Calculations on Nb2SnTe6 (C2/m) with r²SCAN+rVV10 yield a near-Fermi-level density of states (DOS, window half-width ≈ 0.2 eV) of 0.473 states/eV per atom.

Calculations on Ta₅Pd₂ (I4/mmm) (+3.6% [100] uniaxial strain, lateral dimensions fixed) with PBEsol yield a near-Fermi-level density of states (DOS, window half-width ≈ 0.2 eV) of 0.884 states/eV per atom and an axial stress under uniaxial loading (tensile positive) of 9.323 GPa.

Calculations on TaPt₂Se₃Te₃ (Cm) with HSE06+D3(BJ) yield a near-Fermi-level density of states (DOS, window half-width ≈ 0.2 eV) of 0.389 states/eV per atom.

Calculations on MoS₂ (P4₂/mnm) with PBEsol+SOC yield a near-Fermi-level density of states (DOS, window half-width ≈ 0.2 eV) of 0.635 states/eV per atom.

With HSE06, we obtain for LuPb (I4₁/amd) (same cell size and shape as UPb) a near-Fermi-level density of states (DOS, window half-width ≈ 0.2 eV) of 0.254 states/eV per atom and a ⟨vF⟩ of 5.699 10⁵ m/s.

With r2SCAN, we obtain for Sc₄BiTe₂Se (I4/mmm) a near-Fermi-level density of states (DOS, window half-width ≈ 0.2 eV) of 0.545 states/eV per atom.

With r²SCAN+SOC, we obtain for Ta4B3P (R-3m) (on the lattice of Ta4C3P) a near-Fermi-level density of states (DOS, window half-width ≈ 0.2 eV) of 0.320 states/eV per atom.

Calculations on InMgSb (R3m) ((0001)-plane biaxial strain: -2.4%) with rMS-RPBEl yield a near-Fermi-level density of states (DOS, window half-width ≈ 0.2 eV) of 0.331 states/eV per atom.

With LDA, we obtain for Ru₃Co (Pmm2) a near-Fermi-level density of states (DOS, window half-width ≈ 0.2 eV) of 1.110 states/eV per atom, a ⟨vF⟩ of 3.584 10⁵ m/s and a maximum spin magnetic moment on a single atom of 0.002 Bohr magnetons.

Calculations on Pt₇Pb (Fm3̄m) (same cell size and shape as Pt₇Ge) with LDA yield a near-Fermi-level density of states (DOS, window half-width ≈ 0.2 eV) of 1.074 states/eV per atom.

With mBEEF, we obtain for BaGe₅ (P6/mmm) (remark: doubtful) a near-Fermi-level density of states (DOS, window half-width ≈ 0.2 eV) of 0.307 states/eV per atom.

With OFR2, we obtain for MoSi4C5 (R3m) a near-Fermi-level density of states (DOS, window half-width ≈ 0.2 eV) of 0.136 states/eV per atom.

Calculations on D019 WIr₃ (+6.75% shear deformation between [112̄0] and [11̄00]) with r2SCAN yield a near-Fermi-level density of states (DOS, window half-width ≈ 0.2 eV) of 0.545 states/eV per atom, an energy relative to the unstrained structure of 47.04 meV per atom and a shear stress component of 15.11 GPa.

Calculations on TiNbN (P4/nmm) (on the lattice of ZrNbN) with vdW-DF-cx yield a near-Fermi-level density of states (DOS, window half-width ≈ 0.2 eV) of 0.559 states/eV per atom.

With LDA, we obtain for HfZrSnSe₆ (P3m1) a near-Fermi-level density of states (DOS, window half-width ≈ 0.2 eV) of 0.403 states/eV per atom.

Calculations on PdZn8 (I4/mmm) (on the lattice of PdAu8) with SG4 yield a near-Fermi-level density of states (DOS, window half-width ≈ 0.2 eV) of 0.381 states/eV per atom.

With GAM, we obtain for Ta2GaC MAX phase (P63/mmc) (+2% biaxial strain in the (0001) plane) a near-Fermi-level density of states (DOS, window half-width ≈ 0.2 eV) of 0.360 states/eV per atom, an energy relative to the unstrained structure of 12.37 meV per atom and an average of the two in-plane principal stresses (tension taken as positive) of 6.909 GPa.

With PBEsol, we obtain for TiS (P-6m2) (at 4 GPa) a near-Fermi-level density of states (DOS, window half-width ≈ 0.2 eV) of 0.176 states/eV per atom and a ⟨vF⟩ of 2.276 10⁵ m/s.

With LDA+SOC, we obtain for LiPtPd₂ (P4/mmm) a near-Fermi-level density of states (DOS, window half-width ≈ 0.2 eV) of 0.826 states/eV per atom and a ⟨vF⟩ of 3.555 10⁵ m/s.

With PBEsol, we obtain for Sc₂CoAs (Amm2) ((010)-plane biaxial strain: +2.4%) a near-Fermi-level density of states (DOS, window half-width ≈ 0.2 eV) of 0.537 states/eV per atom, a ⟨vF⟩ of 2.079 10⁵ m/s, an energy relative to the unstrained structure of 9.771 meV per atom and an average of the two in-plane principal stresses (tension taken as positive) of 4.118 GPa.

With PBEsol, we obtain for Zr₂VN₃ (Immm) a near-Fermi-level density of states (DOS, window half-width ≈ 0.2 eV) of 0.499 states/eV per atom, a DOS spin polarization near EF of 23.85 % and a maximum spin magnetic moment on a single atom of 1.106 Bohr magnetons.

With HSE06, we obtain for Pd₂AuIn (P4/mmm) a near-Fermi-level density of states (DOS, window half-width ≈ 0.2 eV) of 0.143 states/eV per atom, a G_VRH of 56.02 GPa, a VRH-averaged elastic modulus E of 149.1 GPa, an elastic stiffness constant C11 of 201.3 GPa, an elastic stiffness constant C12 of 110.2 GPa and an elastic stiffness constant C13 of 125.7 GPa.

With PBEsol, we obtain for Pd₃Cu₂In₂ (R3̄m) ((0001)-plane biaxial strain: +0.5%) a near-Fermi-level density of states (DOS, window half-width ≈ 0.2 eV) of 0.361 states/eV per atom, an energy relative to the unstrained structure of 0.713 meV per atom and an average of the two in-plane principal stresses (tension taken as positive) of 1.462 GPa.

Calculations on Ca₂YS₃ (P3̄m1) with HISS yield a near-Fermi-level density of states (DOS, window half-width ≈ 0.2 eV) of 0.199 states/eV per atom, a G_VRH of 51.23 GPa, a VRH-averaged elastic modulus E of 125.0 GPa, an elastic stiffness constant C11 of 139.8 GPa, an elastic stiffness constant C12 of 36.29 GPa and an elastic stiffness constant C13 of 46.76 GPa.

Calculations on WP₂ (I4/mcm) with PBEsol yield a near-Fermi-level density of states (DOS, window half-width ≈ 0.2 eV) of 0.545 states/eV per atom.

With HLE17, we obtain for Rh₅Sn₃ (Cmmm) ((001)-plane biaxial strain: -3.6%, cell clamped out of plane) a near-Fermi-level density of states (DOS, window half-width ≈ 0.2 eV) of 0.656 states/eV per atom.

Calculations on Hf₂VS₆ (R3̄) with rev-vdW-DF2 yield a near-Fermi-level density of states (DOS, window half-width ≈ 0.2 eV) of 0.501 states/eV per atom, a DOS spin polarization near EF of 96.94 % and a maximum spin magnetic moment on a single atom of 1.031 Bohr magnetons.

Calculations on In₂GaPBi₂ (I4̄m2) (+2.4% shear deformation between [001] and [110]) with LDA yield a near-Fermi-level density of states (DOS, window half-width ≈ 0.2 eV) of 0.067 states/eV per atom, an energy relative to the unstrained structure of 1.515 meV per atom and a shear stress component of 0.681 GPa.

With PBEsol, we obtain for Ti₃NbC₂N₂ (R3̄m) a near-Fermi-level density of states (DOS, window half-width ≈ 0.2 eV) of 0.359 states/eV per atom.

With PBEsol, we obtain for Ni₂Co₂PtAl₅ (C2/m) a near-Fermi-level density of states (DOS, window half-width ≈ 0.2 eV) of 0.584 states/eV per atom.

Calculations on MgZr₃Ir₂NiZn₂ (Amm2) with SOGGA yield a near-Fermi-level density of states (DOS, window half-width ≈ 0.2 eV) of 0.680 states/eV per atom.

With PBEsol, we obtain for Ru2Al3 (I4/mmm) (remark: doubtful: the average over energy may be far from the value at the Fermi level itself, and can even change the other way) a near-Fermi-level density of states (DOS, window half-width ≈ 0.2 eV) of 0.266 states/eV per atom.